DFT results

compound  symmetry  system  method  theoretical bandgap [eV]
PdPtH6 (palladium platinum hydride)  R-3, no. 148  (10-10)-plane biaxial strain: +0.8%  HSE06 hybrid DFT  0.00
SrCa2Cd3Se6  C2  -  DFT (PBEsol)  1.21